Computed values

## ordered Sn2HgS1.5Te1.5 in Pm
HSE06 results
shortest distance from Hg to its first shell of neighbours: 2.522 Å
longest distance from Hg to its first shell of neighbours: 2.533 Å

## Hg3Bi2S2Cl8 in C2/m
r2SCAN+D3(BJ) results
shortest distance from Hg to its first shell of neighbours: 2.398 Å
longest distance from Hg to its first shell of neighbours: 2.415 Å

## NaHgSe in C2/m
PBEsol results
shortest distance from Hg to its first shell of neighbours: 2.510 Å
longest distance from Hg to its first shell of neighbours: 2.611 Å

## Hf3CdHg2Ga6 in C2/m
r2SCAN results
shortest distance from Hg to its first shell of neighbours: 2.918 Å
longest distance from Hg to its first shell of neighbours: 3.018 Å